Simulation summary

compound, symmetry, functional, remark, energy of mixing from In4Al2NSb5 and In4Al2NAs5 in the Pm structure [meV/atom]
Al2As2In4NSb3, "Pm, monoclinic", PBEsol+D3(BJ), doubtful: it includes the strain energy of another functional's geometry, -4.793
Al2As4In4NSb, "Pm, monoclinic", r2SCAN+D4, doubtful: it includes the strain energy of another functional's geometry, 22.35